Calculated properties

PBE0-D3(BJ)/SMD//B3LYP-D4 run on splitting of Zn(OH)(H2O)2-OGa(OH)2(H2O) at the Zn-O linkage by aqueous H3PO4 etchant (cluster model for IGZO, ITO and other In, Ga, Zn or Sn oxides), explicit solvation by 3 further H2O, 1 mol dm⁻³ etchant, mechanism in which the metal first coordinates the new ligand (remark: this method missed its lab check; includes the metal's uptake of water; the metal may hold too few waters; forms with a further bridge, which can be much lower, were left out) finished: Gibbs free energy of association of the separated reactants into the reactant complex at 25 °C = -52.2 kJ mol⁻¹, G_rel of the 1st TS (forming Zn–O bond, 25 °C, zero at separated reactants) = -42.8 kJ mol⁻¹, Gibbs free energy change from the separated reactants to the bond-intact intermediate bearing a new non-water ligand on the metal center at 25 °C = -69.6 kJ mol⁻¹